{"compound": "PtMnTe₄", "space_group": "P2/m, No. 10", "method": "HSE", "remark": "not the ground state", "DOS near E_F (about ±0.2 eV) [states/eV per atom]": 0.304, "spin polarisation near the Fermi level [%]": 57.21, "largest local spin magnetic moment μ_spin [Bohr magnetons]": 4.162}
{"compound": "HfTiZn", "space_group": "P4/nmm", "method": "optB88-vdW", "DOS near E_F (about ±0.2 eV) [states/eV per atom]": 1.010}
{"compound": "rock salt niobium monocarbide", "space_group": "Fm3̄m, No. 225", "system": "+2.25% uniaxial strain along [111], other dimensions held", "method": "DFT-LDA", "DOS near E_F (about ±0.2 eV) [states/eV per atom]": 0.374, "Fermi-surface average of v_F [10⁵ m/s]": 7.855, "strain energy per atom [meV atom⁻¹]": 9.351, "uniaxial stress (tension positive) [GPa]": 12.15}
{"compound": "Ti₄RhPd", "space_group": "P4/mmm, No. 123", "method": "OFR2", "DOS near E_F (about ±0.2 eV) [states/eV per atom]": 0.654}